Calculated properties

Q: What does OFR2 give for SnPd5Y (No. 123)?
A: The atomic volume is 18 Å³/atom.

Task: estimate the PET-MAD-S 1.6 (machine-learned potential) result for Ti2MgO4 (No. 227) (uniaxially strained by +1% along [001]).
Answer: atomic volume 11 Å³/atom